Calculated properties

## Y3MgAgAu2Ga2 [Amm2, orthorhombic], (0 1 1) slab, top layer YAg, then Ga and, on the other side, top layer Ga, then Au
r2SCAN meta-GGA results
average surface formation energy: 1.29 J/m²
mean direction-averaged surface stress (tensile positive): 1.0 N/m